First-principles data

formula	symmetry	system	method	remark	result
BaZnAl3	-	(100) thin film, slab thickness of about 13 Å	HISS	doubtful	electronic DOS in a window of about ±0.2 eV centered on the Fermi energy 0.375 states/eV per atom
V3W3Cr2	-	(010) thin film, film thickness ca. 8 Å, Miller indices {110} in the underlying tetragonal lattice, Nb substitution at the outermost V positions	PBEsol	-	electronic DOS in a window of about ±0.2 eV centered on the Fermi energy 0.840 states/eV per atom
ScIrCoSn (110)	F-43m	8.9 Å thick	r2SCAN+rVV10	-	electronic DOS in a window of about ±0.2 eV centered on the Fermi energy 0.353 states/eV per atom; spin polarisation of the electronic states near the Fermi level 16.61 %; largest local magnetic moment (spin contribution) 1.501 μ_B
CoNiCu	P4/nmm	(100) surface, 3.7 Å film	HSE06	-	electronic DOS in a window of about ±0.2 eV centered on the Fermi energy 0.311 states/eV per atom; spin polarisation of the electronic states near the Fermi level -16.10 %; largest local magnetic moment (spin contribution) 2.196 μ_B
SrAu2Zn2 (100)	I4/mmm	4.2 Å thick	PBEsol+D3(BJ)	-	electronic DOS in a window of about ±0.2 eV centered on the Fermi energy 0.405 states/eV per atom
Zr4ZnGa (101)	P4/mcc	8.2 Å thick	PBEsol	-	electronic DOS in a window of about ±0.2 eV centered on the Fermi energy 1.182 states/eV per atom
W5Ag3	Immm	-	r2SCAN	-	electronic DOS in a window of about ±0.2 eV centered on the Fermi energy 0.637 states/eV per atom
CaRhNiSi2 (100)	I-4m2	4.0 Å thick	LDA	-	electronic DOS in a window of about ±0.2 eV centered on the Fermi energy 0.569 states/eV per atom
Ca3Ni2Sn4 (010)	C2/m	9.1 Å thick	r2SCAN	-	electronic DOS in a window of about ±0.2 eV centered on the Fermi energy 0.595 states/eV per atom
TmNi2P2	I4/mmm	-	PBEsol+U	-	electronic DOS in a window of about ±0.2 eV centered on the Fermi energy 0.442 states/eV per atom; spin polarisation of the electronic states near the Fermi level -4.96 %; largest local magnetic moment (spin contribution) 1.051 μ_B
Ti3Rh	Cmcm	-	rVV10	-	electronic DOS in a window of about ±0.2 eV centered on the Fermi energy 1.012 states/eV per atom
Ta3Ru (110)	Fm-3m	6.8 Å thick	r2SCAN	-	electronic DOS in a window of about ±0.2 eV centered on the Fermi energy 0.985 states/eV per atom
Hf2IrSi2	Immm	(100) surface, 3.8 Å film	PBEsol	-	electronic DOS in a window of about ±0.2 eV centered on the Fermi energy 0.966 states/eV per atom
CrFeSb4 (110)	P2/m	5.5 Å thick	r2SCAN	-	electronic DOS in a window of about ±0.2 eV centered on the Fermi energy 0.353 states/eV per atom; spin polarisation of the electronic states near the Fermi level -53.54 %; largest local magnetic moment (spin contribution) 2.543 μ_B
Sc5ZrN6	C2/m	(010) surface, 14.3 Å film	rMS-RPBEl	-	electronic DOS in a window of about ±0.2 eV centered on the Fermi energy 0.147 states/eV per atom
UCoP2	P4/nmm	-	SCAN+rVV10	-	electronic DOS in a window of about ±0.2 eV centered on the Fermi energy 1.274 states/eV per atom; spin polarisation of the electronic states near the Fermi level 83.49 %; largest local magnetic moment (spin contribution) 1.629 μ_B
VW3Cr4 (110)	P4/mmm	10.5 Å thick	HSE06	-	electronic DOS in a window of about ±0.2 eV centered on the Fermi energy 0.561 states/eV per atom
ZrPdIn2	Cmcm	(110) surface, 8.1 Å film	r2SCAN+rVV10	-	electronic DOS in a window of about ±0.2 eV centered on the Fermi energy 0.497 states/eV per atom
Au2PdSn	I-4m2	-	LDA	-	electronic DOS in a window of about ±0.2 eV centered on the Fermi energy 0.461 states/eV per atom; average vF 6.676 10⁵ m/s
NiAgAl2 (110)	P4/mmm	12.3 Å thick	LDA	-	electronic DOS in a window of about ±0.2 eV centered on the Fermi energy 0.267 states/eV per atom
Ta3Al2	P4/mbm	(100) surface, 10.4 Å film	PBEsol	-	electronic DOS in a window of about ±0.2 eV centered on the Fermi energy 0.717 states/eV per atom
MnNi2Cu	I4/mmm	-	HSEsol	-	electronic DOS in a window of about ±0.2 eV centered on the Fermi energy 0.336 states/eV per atom; spin polarisation of the electronic states near the Fermi level -33.30 %; largest local magnetic moment (spin contribution) 3.937 μ_B
CaAuInGa	Cmc21	(010) surface, 5.3 Å film	LDA	-	electronic DOS in a window of about ±0.2 eV centered on the Fermi energy 0.655 states/eV per atom
TaB2	I41/amd	(100) surface, 9.5 Å film	BEEF-vdW	-	electronic DOS in a window of about ±0.2 eV centered on the Fermi energy 0.241 states/eV per atom
Ta2WGe3Si3 (001)	C2	19.8 Å thick	HSE06	-	electronic DOS in a window of about ±0.2 eV centered on the Fermi energy 0.341 states/eV per atom
La2Fe2P2N (110)	C2/m	3.5 Å thick	r2SCAN	-	electronic DOS in a window of about ±0.2 eV centered on the Fermi energy 0.669 states/eV per atom
Pd4Au4Bi	I4/mmm	-	r2SCAN+SOC	-	electronic DOS in a window of about ±0.2 eV centered on the Fermi energy 0.400 states/eV per atom
CePd2Si2	I4/mmm	(100) surface, 8.3 Å film	LDA	-	electronic DOS in a window of about ±0.2 eV centered on the Fermi energy 2.216 states/eV per atom; spin polarisation of the electronic states near the Fermi level 52.92 %; largest local magnetic moment (spin contribution) 0.819 μ_B
Hf2Se3	P21/m	-	PBEsol	-	electronic DOS in a window of about ±0.2 eV centered on the Fermi energy 0.444 states/eV per atom
HfTiNbSi6	Imm2	(110) surface, 6.9 Å film	PBEsol	-	electronic DOS in a window of about ±0.2 eV centered on the Fermi energy 0.516 states/eV per atom
PdAsS	P213	(001) surface, 8.9 Å film	WC	-	electronic DOS in a window of about ±0.2 eV centered on the Fermi energy 0.449 states/eV per atom
TiTaZnC (11-20)	R3m	7.7 Å thick	r2SCAN	-	electronic DOS in a window of about ±0.2 eV centered on the Fermi energy 0.584 states/eV per atom